{"compound": "Ru2PbBaO6", "space_group": "P4/mmm", "method": "MACE-MPA-0 (machine-learned potential)", "bulk modulus K [GPa]": 164}